Computed values

1. amorphous multicomponent oxide with In, Ga and Zn cations in a mole ratio of 4:1:1, O atom (of those within 4 Å) whose 1s level changes most at an O vacancy (charge 0): r2SCAN ΔSCF (remark: not checked against measurements; a learned potential made the glass; some sites may ionize in a larger cell; some sites aren't minima in HSE06; some sites include a lasting rearrangement of the glass) core-level O 1s binding-energy shift (relative to its element's mean in the defect-free film, mean over the 3 sites where it's bonded to 3 In) -0.31 eV, core-level O 1s binding-energy shift (relative to its element's mean in the defect-free film, mean over the 3 sites where it's bonded to 3 In and 1 Zn) 0.06 eV, core-level O 1s binding-energy shift (relative to its element's mean in the defect-free film, mean over the 6 sites where it's bonded to 4 In) -0.03 eV
2. atomistic model 3 of SiO2 on the (001) surface of silicon, O atom (bonded to 2 Si at 1.62 to 1.64 Å with an angle of 140°; 4.1 Å from the defect's centre; 0.6 Å into the amorphous SiO2 from the interface) at a Si vacancy with added H (charge -1; 3.0 Å into the Si from the interface) in a stack: HSE06 ΔSCF (remark: atoms' shifts narrowly missed their lab check; one small model of the interface; atoms move off their sites) core-level O 1s binding-energy shift (relative to the same atom without the defect) -0.40 eV
3. bare Pt(111), O atom (bonded to 3 Pt of the surface) of the adsorbed product of the step OMe* → O* + CH3* (earlier: OMe is adsorbed alone), coverage 0.94 per nm²: PBEsol ΔSCF on r2SCAN+rVV10 geometries (remark: not checked against measurements; the program warned about the relaxation's electronic state; the product may have lower forms) core-level O 1s binding-energy shift (relative to O bonded to H and C in gaseous MeOH, after adding the adsorbate-free surface's work function) -3.11 eV
4. α-cristobalite SiO2(101) with 4.9 single silanols per nm², O atom (in GeH3O3; bonded to H and O; accepting an H bond from O, donating an H bond to O) of the adsorbed product of the step O-GeH3* + O3 → O-GeH2(OOOH)* (earlier: Ge2H6 binds at O-H and loses GeH3 as GeH4; GeH3 = germyl), coverage 0.61 per nm²: HSE06 ΔSCF on r2SCAN+rVV10 geometries (remark: not checked against measurements; the product may have lower forms) core-level O 1s binding-energy shift (relative to O bonded to O in gaseous O3) -2.19 eV
5. amorphous InGaZnO4 with an amorphous SiO2 overlayer, O atom (bonded to 2 Zn at 1.93 to 2.03 Å, 1 Ga at 1.95 Å and 1 In at 2.04 Å; 2.6 Å from the defect's centre; 3.4 Å into the amorphous InGaZnO4 from the interface) at an O vacancy with added Cl (charge +1; 3.3 Å into the amorphous InGaZnO4 from the interface) in a stack: r2SCAN ΔSCF on HSE06 geometries (remark: atoms' shifts narrowly missed their lab check; one small model of the interface; includes a wider rearrangement of the stack) core-level O 1s binding-energy shift (relative to the same atom without the defect) 0.58 eV
6. amorphous InGaZn4O7 with an amorphous Al2O3 overlayer, O atom (bonded to 1 Ga at 1.84 Å, 2 Zn at 1.95 to 2.05 Å and 1 In at 2.21 Å; 3.0 Å from the defect's centre; 4.1 Å into the amorphous InGaZn4O7 from the interface) at C on O's site with added H (charge 0; spin moment 1 μB; 1.4 Å into the amorphous InGaZn4O7 from the interface) in a stack: PBEsol ΔSCF on HSE06 geometries (remark: atoms' shifts narrowly missed their lab check; one small model of the interface; the mean of any spin-split line; includes a wider rearrangement of the stack; atoms move off their sites) core-level O 1s binding-energy shift (relative to the mean line inside the amorphous InGaZn4O7 without the defect) 0.42 eV
7. amorphous HfO2 on amorphous In3GaZn2O8, O atom (bonded to 3 Hf at 2.00 to 2.21 Å; 0.3 Å from the defect's centre; 4.3 Å into the amorphous HfO2 from the interface) at an O vacancy (charge +2; 4.4 Å into the amorphous HfO2 from the interface) in a stack: r2SCAN ΔSCF on HSE06 geometries (remark: atoms' shifts narrowly missed their lab check; one small model of the interface; includes a wider rearrangement of the stack; atoms move off their sites; the defect has rebonded away from its first site) core-level O 1s binding-energy shift (relative to the mean line inside the amorphous HfO2 without the defect) 0.51 eV
8. α-SnO (P4/nmm), H–K complex (H_i–K_Sn), charge 0, atom: O with 3 Sn at 2.14 to 2.16 Å and 1 K at 2.60 Å, 2.6 Å from the defect: PBEsol ΔSCF on r2SCAN geometries (remark: such values missed their lab check) core-level O 1s binding-energy shift (relative to the perfect crystal) -0.37 eV
9. pristine palladium (111) substrate, O atom (in C5MoO5; bonded to C; O-C 1.14 Å) of reacted Mo(CO)6 (split into C5MoO5 (on Pd) and CO (on Pd)), coverage 0.95 per nm²: PBEsol ΔSCF on r2SCAN+rVV10 geometries (remark: not checked against measurements; other products may be lower; a charge-transfer final state, so the main line may lie higher) core-level O 1s binding-energy shift (relative to O bonded to C in gaseous hexacarbonylmolybdenum, after adding the adsorbate-free surface's work function) -2.19 eV
10. amorphous multicomponent oxide with In, Ga and Zn cations in a mole ratio of 3:2:1, O atom (neighbours Ga at 1.85 Å (which has 4 O), In at 2.19 Å (6 O), In at 2.22 Å (4 O); 3.24 Å from the defect) at an O vacancy (charge 0; the missing O was bonded to 3 In and 1 Zn; nearest metals In at 1.9 Å, Zn at 1.9 Å, In at 2.1 Å, In at 3.2 Å and Zn at 3.5 Å): HSE06 ΔSCF on r2SCAN geometries (remark: not checked against measurements; a learned potential made the glass; it may ionize in a larger cell) core-level O 1s binding-energy shift (relative to its element's mean in the defect-free film) -0.71 eV
11. HfO2(001) (monoclinic, clean surface), O atom (bonded to C; 3.0 Å above the adsorbate-free surface's top heavy atom; one of 3 alike) of intact adsorbed Mo(CO)6, coverage 0.95 per nm²: r2SCAN ΔSCF on r2SCAN+rVV10 geometries (remark: not checked against measurements; the surface is metastable, as it has a lower form; a bond of the surface opens) core-level O 1s binding-energy shift (relative to O bonded to C in gaseous hexacarbonylmolybdenum) -1.40 eV, initial-state part of the O 1s shift (relative to O bonded to C in gaseous hexacarbonylmolybdenum) -0.46 eV, final-state (screening) part of the O 1s shift (relative to O bonded to C in gaseous hexacarbonylmolybdenum) -0.94 eV
12. amorphous In-Ga-O with In:Ga = 1:1, O atom (neighbours Ga at 1.83 Å (which has 4 O), Ga at 1.94 Å (4 O), In at 2.08 Å (5 O); 2.47 Å from the defect) at interstitial H (charge -1; as H on metal; nearest metals Ga at 1.6 Å, In at 2.0 Å, Ga at 2.7 Å, In at 2.7 Å and Ga at 3.3 Å): HSE06 ΔSCF on r2SCAN geometries (remark: not checked against measurements; a learned potential made the glass; usually not the lowest form at this charge; without the cell's charged background, about 0.2 eV higher per unit of positive charge) core-level O 1s binding-energy shift (relative to its element's mean in the defect-free film) -0.08 eV